Computed values

[r²SCAN] HfRu3C (R-3m): density of states within about 0.4 eV of the Fermi energy = 0.297 states/eV per atom
[rMS-RPBEl] cubic ZrNbV4 (F-43m, No. 216), Ta-for-vanadium substitution, on 1 of 16 sublattice sites: density of states within about 0.4 eV of the Fermi energy = 1.523 states/eV per atom
[GGA-PBEsol] orthorhombic Ni2Cu2AlIn2 (Amm2, No. 38): density of states within about 0.4 eV of the Fermi energy = 0.388 states/eV per atom
[HISS] tetragonal Mg4Pt5Al (P4/mmm, No. 123): density of states within about 0.4 eV of the Fermi energy = 0.193 states/eV per atom
[HSE03] tetragonal Sc5CSe4 (I4/m, No. 87), S-for-Se substitution, on 1 of 12 sublattice sites: density of states within about 0.4 eV of the Fermi energy = 0.405 states/eV per atom
[DFT-LDA] tetragonal Au4GaSnSb2 (I4/mmm, No. 139): density of states within about 0.4 eV of the Fermi energy = 0.450 states/eV per atom
[GGA-PBEsol] tetragonal diiron boride (Fe2B) (I4/mcm, No. 140), Ga-for-B substitution, Ga doping level: 6.25%: density of states within about 0.4 eV of the Fermi energy = 0.860 states/eV per atom, spin polarization near EF = -8.56 %, net μ_spin per cell = 54.37 μ_B, maximum local spin moment = 1.786 μ_B
[HSE] TiNb5 (C2/m), Zr substituting for Ti, 1 in 4: density of states within about 0.4 eV of the Fermi energy = 1.131 states/eV per atom
[rVV10] 1T-titanium diselenide, Cd-for-Ti substitution, on 1 of 9 sublattice sites: density of states within about 0.4 eV of the Fermi energy = 0.379 states/eV per atom
[DFT-LDA] trigonal Ta2NbV2N5 (P3m1, No. 156), neutral Nb-on-Ta antisite defect (site 2 of 2), supercell size: 40 atoms: density of states within about 0.4 eV of the Fermi energy = 0.177 states/eV per atom
[GGA-PBEsol] orthorhombic Co2NiCuAl4 (Amm2, No. 38), neutral N at an interstitial site, supercell size: 32 atoms: density of states within about 0.4 eV of the Fermi energy = 0.492 states/eV per atom
[vdW-DF] cubic Sc2IrAl (Fm-3m, No. 225), Y-for-Sc substitution, on 1 of 16 sublattice sites: density of states within about 0.4 eV of the Fermi energy = 0.453 states/eV per atom
[HSE] tetragonal Ta3W4Cr (P4/mmm, No. 123), vanadium-for-W substitution (14-fold site), on 1 of 16 sublattice sites: density of states within about 0.4 eV of the Fermi energy = 0.527 states/eV per atom
[SOGGA] orthorhombic Y2ZnAl3 (Fmmm, No. 69): density of states within about 0.4 eV of the Fermi energy = 0.514 states/eV per atom
[rev-vdW-DF2] CrNbCN (R3m), Sn substituting for Nb, 1 in 7: density of states within about 0.4 eV of the Fermi energy = 0.452 states/eV per atom, spin polarization near EF = 26.46 %, net μ_spin per cell = 14.33 μ_B, maximum local spin moment = 2.321 μ_B
[r2SCAN+rVV10] orthorhombic NbPtB (Cmcm, No. 63), neutral missing B atom, supercell size: 30 atoms: density of states within about 0.4 eV of the Fermi energy = 0.428 states/eV per atom
[HSEsol] rhombohedral Mo3Se3I (R-3, No. 148), neutral Mo self-interstitial, supercell size: 28 atoms (remark: doubtful: the average over energy may be far from the value at the Fermi level itself, and can even change the other way): density of states within about 0.4 eV of the Fermi energy = 0.157 states/eV per atom
[DFT-LDA] tetragonal Ca2Pd4Ga3Si (P-4m2, No. 115), Pt-for-Pd substitution (site 1 of 3), Pt doping level: 25%: density of states within about 0.4 eV of the Fermi energy = 0.492 states/eV per atom
[HSE] orthorhombic Fe2Co5Ge (Pbam, No. 55), Al-for-Ge substitution, on 1 of 4 sublattice sites (remark: doubtful: the cell isn't fully relaxed): density of states within about 0.4 eV of the Fermi energy = 0.230 states/eV per atom, spin polarization near EF = 1.25 %, net μ_spin per cell = 61.26 μ_B, maximum local spin moment = 3.359 μ_B
[DFT-LDA] monoclinic Y6SbTe3S2 (C2/m, No. 12): density of states within about 0.4 eV of the Fermi energy = 0.423 states/eV per atom
[optB88-vdW] tetragonal Hf3Ge2 (P4/mbm, No. 127), In-for-Ge substitution, on 1 of 12 sublattice sites: density of states within about 0.4 eV of the Fermi energy = 0.696 states/eV per atom
[HSE] tetragonal Mg2NiGa8 (P4/mmm, No. 123): density of states within about 0.4 eV of the Fermi energy = 0.305 states/eV per atom
[r²SCAN] monoclinic HfZrTa2Se8 (C2/m, No. 12): density of states within about 0.4 eV of the Fermi energy = 0.364 states/eV per atom
[r2SCAN+SOC] Cu2GeTe3 (Cm), Zn substituting for Ge, 1 in 5: density of states within about 0.4 eV of the Fermi energy = 0.273 states/eV per atom